Calculated properties

We ran r²SCAN+rVV10 on KNa2(BF4)F2 (I-4m2) and found that its formation energy from the elements is -3.05 eV per atom. We ran DFT (r2SCAN) on KCu<sub>4</sub>In<sub>4</sub> (I4/m, #87) and found that its formation energy from the elements is 0.03 eV per atom. We ran r²SCAN+rVV10 on CsHgScS<sub>3</sub> (P2<sub>1</sub>/m, #11) and found that its formation energy from the elements is -1.35 eV per atom. We ran DFT (r2SCAN) on Zr<sub>2</sub>CoCuSn<sub>2</sub> (P3m1, #156) and found that its formation energy from the elements is -0.46 eV per atom. When RbNa<sub>2</sub>Nb<sub>3</sub>O<sub>9</sub> (Pmc2<sub>1</sub>, #26) is calculated with r²SCAN+rVV10, the formation energy from the elements is -2.76 eV per atom. When AgGaTeSe (Pmm2, #25) is calculated with DFT (r2SCAN), the formation energy from the elements is -0.39 eV per atom. When MgIn<sub>2</sub> (I4/mmm, #139) is calculated with DFT (PBEsol), the formation energy from the elements is -0.07 eV per atom. We ran DFT (r2SCAN) on PuCo<sub>6</sub>Ni<sub>6</sub>B<sub>6</sub> (R-3m, #166) and found that its formation energy from the elements is -0.29 eV per atom.